Calculated properties

* RhPdAs (No. 216): DFT (r2SCAN) V/N 16 A^3/atom